First-principles data

## SrRuIrGa₂ (I-4m2), (100) slab, 6.4 Å film
MS1 results
density of states within about 0.2 eV of the Fermi level: 0.723 states/eV per atom

## IrCo₂Pt (R-3m), (11-20) slab, 7.9 Å film
GGA-PBEsol results
density of states within about 0.2 eV of the Fermi level: 1.517 states/eV per atom
spin polarisation near the Fermi level: -28.26 %
largest spin moment on one atom: 1.937 μB

## ScHf₄Zn₅ (P4/mmm)
r2SCAN+SOC results
density of states within about 0.2 eV of the Fermi level: 0.469 states/eV per atom

## Ba2SrGe6 (Immm), (100) surface, 9.3 Å film
GAM results
density of states within about 0.2 eV of the Fermi level: 0.386 states/eV per atom